Simulation summary

Cu2O(SO4) (C2/m), (001) surface, ending in O over S by r2SCAN → occupied surface-state level above the bulk VBM 0.14 eV, azimuthally averaged tensile surface stress 0.0 N/m
Ga2SrB2O7 (Cmcm, orthorhombic), (110) surface plane, top layer O, then GaO2 by r2SCAN → occupied surface-state level above the bulk VBM 0.53 eV, azimuthally averaged tensile surface stress 0.2 N/m
Al2FeF9 (P-3m1, trigonal), (0001) surface plane, top layer a half layer of F, then Al by r2SCAN+U → occupied surface-state level above the bulk VBM 1.19 eV, unoccupied surface-state depth (Ec − Ess) 0.22 eV, azimuthally averaged tensile surface stress -1.0 N/m
dysprosium stannate (Fd-3m, cubic), (110) surface plane, top layer a half layer of O, then a half layer of DySn, a half layer of O and DySnO3 by r2SCAN (remark: 4f levels left out) → occupied surface-state level above the bulk VBM 0.32 eV, unoccupied surface-state depth (Ec − Ess) 0.66 eV, azimuthally averaged tensile surface stress 2.0 N/m
SrCr2P4O14 (P-1, triclinic), (-112) surface plane, top layer O, then a half layer of O and O by r2SCAN+U → occupied surface-state level above the bulk VBM 0.43 eV, unoccupied surface-state depth (Ec − Ess) 1.19 eV, azimuthally averaged tensile surface stress 1.4 N/m
In2BiTe4 (P4/nnc, tetragonal), (110) surface plane, top layer a half layer of Bi, then Te by r2SCAN+rVV10 → occupied surface-state level above the bulk VBM 0.14 eV, azimuthally averaged tensile surface stress 0.0 N/m
Sr2PO3N (Pnma, orthorhombic), (101) surface plane, top layer 2 O, then Sr by r2SCAN → occupied surface-state level above the bulk VBM 0.34 eV, unoccupied surface-state depth (Ec − Ess) 1.68 eV, azimuthally averaged tensile surface stress 1.0 N/m
Sr2CaP2O8 (R-3m, rhombohedral), (10-11) surface plane, top layer a half layer of Ca, then Sr by r2SCAN → occupied surface-state level above the bulk VBM 0.31 eV, azimuthally averaged tensile surface stress 0.4 N/m
type-I clathrate silicon (Pm-3n, cubic), (100) surface plane, top layer a half layer of Si, then 2 Si by r2SCAN → occupied surface-state level above the bulk VBM 0.68 eV, unoccupied surface-state depth (Ec − Ess) 0.37 eV, azimuthally averaged tensile surface stress 0.9 N/m
InRbS2 (C2/c, monoclinic), (111) surface plane, top layer In, then 2 Rb by r2SCAN+rVV10 → occupied surface-state level above the bulk VBM 0.95 eV, unoccupied surface-state depth (Ec − Ess) 0.58 eV, azimuthally averaged tensile surface stress -0.1 N/m
calcite-type FeBO3 (R-3c), (10-14) surface, ending in O over FeBO by r2SCAN+U → occupied surface-state level above the bulk VBM 0.52 eV, azimuthally averaged tensile surface stress 1.7 N/m
CaAg2C2O6 (R-3, rhombohedral), (0001) surface plane, top layer Ag, then CO3 by r2SCAN → occupied surface-state level above the bulk VBM 0.31 eV, azimuthally averaged tensile surface stress -1.3 N/m
NiBiTeO6 (P-31c, trigonal), (10-12) surface plane, top layer 2 O, then 2 O and NiTe by r2SCAN → occupied surface-state level above the bulk VBM 0.24 eV, azimuthally averaged tensile surface stress 1.3 N/m
ordered Rb0.5Li0.5F (C2/c, monoclinic), (110) surface plane, top layer LiF, then RbF by r2SCAN → occupied surface-state level above the bulk VBM 0.82 eV, azimuthally averaged tensile surface stress 0.5 N/m
Mn4CaSi5O15 (P-1, triclinic), (100) surface plane, top layer MnO, then O by r2SCAN+U → occupied surface-state level above the bulk VBM 0.11 eV, unoccupied surface-state depth (Ec − Ess) 0.64 eV, azimuthally averaged tensile surface stress 0.8 N/m
cobalt chromite spinel, (111) surface plane, top layer a half layer of Cr, then Co by r2SCAN+U → occupied surface-state level above the bulk VBM 0.42 eV, unoccupied surface-state depth (Ec − Ess) 1.38 eV, azimuthally averaged tensile surface stress -0.7 N/m